Ag₃Hg₂In₃Te₈ (P4̄, no. 81), evaluated at temperature T = 300 K | r2SCAN+rVV10 | lattice thermal conductivity: 0.68 W/m-K | lattice thermal conductivity κ_l in the absence of isotopic disorder: 0.68 W/m-K | lattice thermal conductivity at a grain size of 100 nm: 0.50 W/m-K | lattice component of thermal diffusivity: 0.56 mm²/s | C_V: 1.20 MJ/(m³ K) | anharmonic phonon line width in % of frequency (heat-capacity-weighted average): 5.5
Bi₂S₃ (bismuth sulfide) (R3̄c, no. 167), hole carriers | r2SCAN with spin–orbit coupling (remark: The undoped crystal's own electrons and holes change the coefficient by 10 μV/K or more up to 10¹⁸ per cm³ at 600 K and up to 10¹⁹ at 900 K, and the second set's often at heavier doping and lower temperature too. Those values hang on the gap, and on giving electrons and holes the same relaxation time. r2SCAN usually makes a gap too narrow. HSE06 gives these bands a gap of 0.86 eV) | S (300 K, doping 1e+18 cm⁻³): 419 uV/K | S (300 K, doping 1e+19 cm⁻³): 227 uV/K | S (300 K, doping 1e+20 cm⁻³): 68 uV/K | S (300 K, doping 1e+21 cm⁻³): 23 uV/K
Zr₃O (R32, no. 155) | r2SCAN meta-GGA | transition temperature T_c calculated with μ* set to 0.10: 0.00 K | transition temperature T_c calculated with μ* set to 0.16: 0.00 K
RbBe₂P₃O₁₀ (C2/c, no. 15) | r2SCAN meta-GGA | √⟨u_a²⟩ of P at 298 K: 0.084 Å | r.m.s. amplitude of vibration of phosphorus parallel to the b axis at 298 K: 0.083 Å | root-mean-square displacement of phosphorus along the c axis at 298 K: 0.087 Å | √⟨u_a²⟩ of O at 298 K: 0.107 Å | r.m.s. amplitude of vibration of oxygen parallel to the b axis at 298 K: 0.104 Å | root-mean-square displacement of oxygen along the c axis at 298 K: 0.108 Å
beta-indium sulfide | r2SCAN meta-GGA | (s11 + s12) at T = 0 K: 16.3 1/TPa | s13(0 K): -10.5 1/TPa | s33(0 K): 27.3 1/TPa
GdPS (Pnma, no. 62), evaluated at temperature T = 300 K | r2SCAN meta-GGA | median velocity of phonons carrying heat along the best-conducting direction: 2.0 km/s | median τ_ph (heat carriers, highest-κ direction): 13 ps
BaBi₄O₆Br₂ (I4/mmm, no. 139), conduction electrons | HSE06 with spin–orbit coupling | S (900 K, doping 1e+18 cm⁻³): -77 uV/K | S (900 K, doping 1e+19 cm⁻³): -82 uV/K | S (900 K, doping 1e+20 cm⁻³): -103 uV/K
Ga₂TeS₂ (I4₁md, no. 109) | r2SCAN+rVV10 | ω_max: 392 cm⁻¹ | average phonon wavenumber: 198 cm⁻¹ | Debye temperature from the mean phonon frequency: 381 K | maximum phonon gap width Δω_max: 31 cm⁻¹ | zero-point energy (ZPE): 36.9 meV/atom | specific heat at constant volume at 298 K: 0.342 J/(g K)